Calculations on Ba2Ag2HfSe5 (space group No. 12) with r2SCAN+rVV10 yield a second-order elastic constant C11 of 66.8 GPa, a second-order elastic constant C12 of 38.4 GPa, a second-order elastic constant C13 of 52.7 GPa, a second-order elastic constant C22 of 105 GPa, a second-order elastic constant C23 of 42.7 GPa and a second-order elastic constant C33 of 96.2 GPa.

With r²SCAN, we obtain for FeGe2 (space group No. 136) a second-order elastic constant C11 of 159 GPa, a second-order elastic constant C12 of 125 GPa, a second-order elastic constant C13 of 37.3 GPa, a second-order elastic constant C33 of 185 GPa, a second-order elastic constant C44 of 75.5 GPa and a second-order elastic constant C66 of 174 GPa.

Calculations on BaYCuTe3 (space group No. 11) with r2SCAN+rVV10 yield a second-order elastic constant C44 of 19.0 GPa, a second-order elastic constant C55 of 17.2 GPa, a second-order elastic constant C66 of 33.7 GPa, a second-order elastic constant C15 of -2.0 GPa, a second-order elastic constant C25 of -2.5 GPa and a second-order elastic constant C35 of 1.3 GPa.

Calculations on Pt7Ga (space group No. 225) with r²SCAN yield a second-order elastic constant C11 of 319 GPa, a second-order elastic constant C12 of 223 GPa and a second-order elastic constant C44 of 65.6 GPa.

Calculations on Y3Mg3CuAgGa (space group No. 174) with r²SCAN yield a second-order elastic constant C11 of 93.7 GPa, a second-order elastic constant C12 of 40.7 GPa, a second-order elastic constant C13 of 53.0 GPa, a second-order elastic constant C33 of 88.5 GPa and a second-order elastic constant C44 of 46.6 GPa.

With r²SCAN, we obtain for AgNi2VS4 (space group No. 111) a second-order elastic constant C11 of 93.7 GPa, a second-order elastic constant C12 of 18.3 GPa, a second-order elastic constant C13 of 17.6 GPa, a second-order elastic constant C33 of 71.4 GPa, a second-order elastic constant C44 of 4.8 GPa and a second-order elastic constant C66 of 14.4 GPa.

Calculations on C13H10ClNO (space group No. 2) with r2SCAN+rVV10 yield a second-order elastic constant C44 of 7.5 GPa, a second-order elastic constant C55 of 9.1 GPa, a second-order elastic constant C66 of 9.0 GPa, a second-order elastic constant C14 of 1.3 GPa, a second-order elastic constant C15 of -1.1 GPa and a second-order elastic constant C16 of 0.7 GPa.

With r2SCAN+rVV10, we obtain for C12H10Cl2N2O6 (space group No. 2) a second-order elastic constant C45 of -1.1 GPa, a second-order elastic constant C46 of 11.4 GPa and a second-order elastic constant C56 of -3.1 GPa.

Calculations on La2Fe2O3S2 (space group No. 139) with r²SCAN yield a second-order elastic constant C11 of 200 GPa, a second-order elastic constant C12 of 85.6 GPa, a second-order elastic constant C13 of 56.3 GPa, a second-order elastic constant C33 of 108 GPa, a second-order elastic constant C44 of 41.5 GPa and a second-order elastic constant C66 of 72.5 GPa.

Calculations on CaAgIn2 (space group No. 63) with r²SCAN yield a second-order elastic constant C11 of 101 GPa, a second-order elastic constant C12 of 31.3 GPa, a second-order elastic constant C13 of 41.2 GPa, a second-order elastic constant C22 of 98.1 GPa, a second-order elastic constant C23 of 30.2 GPa and a second-order elastic constant C33 of 94.2 GPa.

With r2SCAN+rVV10, we obtain for Ba2PtP2 (space group No. 12) a second-order elastic constant C46 of 2.2 GPa.

With r²SCAN, we obtain for Al(SeO4)F (space group No. 15) a second-order elastic constant C46 of 3.9 GPa.

Calculations on U2OsAl3 (space group P63/mmc) with r²SCAN yield a second-order elastic constant C11 of 184 GPa, a second-order elastic constant C12 of 63.0 GPa, a second-order elastic constant C13 of 71.8 GPa, a second-order elastic constant C33 of 230 GPa and a second-order elastic constant C44 of 85.9 GPa.

Calculations on Zr3Ni2Rh2As4 (space group No. 6) with r²SCAN yield a second-order elastic constant C11 of 212 GPa, a second-order elastic constant C12 of 107 GPa, a second-order elastic constant C13 of 122 GPa, a second-order elastic constant C22 of 217 GPa, a second-order elastic constant C23 of 133 GPa and a second-order elastic constant C33 of 217 GPa.

In experiments on Na (Im-3m), the C11 is 7.3 GPa (300 K), the C12 is 6.1 GPa (bcc, single crystal, 298 K) and the C44 is 4.2 GPa (bcc). Calculations on Na (space group Im-3m) with r²SCAN yield a second-order elastic constant C11 of 8.8 GPa, a second-order elastic constant C12 of 7.2 GPa and a second-order elastic constant C44 of 6.4 GPa.

Calculations on ZnGaAl3 (space group P21/m) with r²SCAN (remark: elastically unstable) yield a second-order elastic constant C11 of 97.2 GPa, a second-order elastic constant C12 of 57.8 GPa, a second-order elastic constant C13 of 70.2 GPa, a second-order elastic constant C22 of 99.5 GPa, a second-order elastic constant C23 of 60.8 GPa and a second-order elastic constant C33 of 120 GPa.